First-principles data

With LAK with a full core hole on r2SCAN geometries, we obtain for an O atom (neighbours Ga at 1.86 Å (which has 5 O), Ga at 1.87 Å (5 O), Ga at 2.06 Å (5 O), Zn at 2.43 Å (5 O)) in a-Ga-Zn-O (cation ratio Ga:Zn = 5:1) (defect-free, quenched sample 5, 1 eV broadening, energy scale calibrated to ZnO's measured peak) (remark: such values missed their lab check; a learned potential made the glass) an E$_{onset}$ (O K-edge, σ = 0.25 Mb) of 532.43 eV, a center of mass of the O K-edge XAS spectrum between 528 and 548 eV of 539.03 eV, an O K-edge NEXAFS peak position (1st of 2) of 534.0 eV and a hν at the 2nd of 2 O K-edge absorption maxima of 541.1 eV.